First-principles data

gaseous Ru(allyl)2(CO), name: bis(allyl)(carbonyl)ruthenium | ωB97M-V//ωB97X-D3(BJ) (remark: not checked against measurements) | IE_v: 7.81 eV | adiabatic ionization energy: 6.76 eV | VEA: 0.35 eV | adiabatic electron affinity: 0.80 eV | anion VDE: 1.16 eV